Simulation summary

crystal, symmetry, case, theory, remark, surface energy [J/m²]
defect chalcopyrite HgAl2Se4 (101) surface, -, -, r2SCAN+rVV10, may be polar, 0.6
NaGa4, I4/mmm, (112) surface, r²SCAN, -, 0.7
MgNi2Sb, Fm-3m, "(110) surface, no spin", r²SCAN, -, 0.8
MgH2F4 (110) surface, Fdd2, -, r2SCAN+rVV10, -, 0.5
BaAgAs, P63/mmc, (10-12) surface, GGA-PBE, -, 0.5
ZnBe2O3, Cmc21, (010) surface, r²SCAN, -, 1.3
La2CdSe4, I-42d, (100) surface, r2SCAN+rVV10, -, 0.6
RbSiHS (001) surface, P21/m, -, r2SCAN+rVV10, -, 0.2
Ca3La8N9H2, P-1, (100) surface, r2SCAN+rVV10, -, 0.9